Q: What does r2SCAN+rVV10 give for H-passivated Si(110) (one H per top Si atom) in which 0.8 H/nm² have been swapped for Br (simulation cell with a 1.25 nm² cross-section parallel to the surface) (remark: from a provisional projection)?
A: The back-bond strength as mean ICOHP before modification, Si–Si bonds that stay intact at surface Si bonding to 1 added Br is -5.56 eV and the mean ICOHP of the intact Si–Si back bonds after modification, for surface Si bonded to 1 added Br is -5.57 eV.

Q: What does r2SCAN+rVV10 give for β-Si3N4(0001) with 6.0 F and 6.0 NH per nm², after adsorbing 5.3 HF per nm² (1.50 nm² cell) (remark: a rebuilt layer, which a real surface needn't reach; from a provisional projection)?
A: The average ICOHP of uncleaved nitrogen–silicon back bonds before the surface is modified (raised surface N with 1 added H attached) is -8.79 eV and the post-modification average ICOHP of the intact back-bonds to Si from a raised surface N coordinated to 1 added H is -9.08 eV.